Compound	System	Functional	Remark	Principal ¹H hyperfine value (smallest in size) [MHz]	Principal ¹H hyperfine value (middle in size) [MHz]	Principal ¹H hyperfine value (largest in size) [MHz]
m-hafnium oxide	complex of tungsten incorporated on the hafnium sublattice and a hydrogen interstitial defect, charge 0, spin 1/2, about C1 symmetry, nucleus: H with 1 W at 1.64 Å, part of the defect, 1.64 Å from the atom with the most spin	HSE06 hybrid DFT	-	-35.2	-66.1	-68.9
zircon-type ZrSiO₄	complex of lanthanum incorporated on the zirconium sublattice and a hydrogen interstitial defect, charge -1, spin 1/2, about C1 symmetry, nucleus: H with 1 O at 0.99 Å, part of the defect, 2.61 Å from the atom with the most spin	HSE06 hybrid DFT	this charge is never the stable one	3.54	5.31	17.2
hafnon (hafnium silicate)	complex of yttrium incorporated on the hafnium sublattice and a hydrogen interstitial defect, charge -1, spin 1/2, about C1 symmetry, nucleus: H with 2 Si at 1.87 to 1.97 Å, 4 O at 1.90 to 2.11 Å and 1 Y at 2.71 Å, part of the defect and with the most spin	HSE06 hybrid DFT	this charge is never the stable one	1224	1233	1242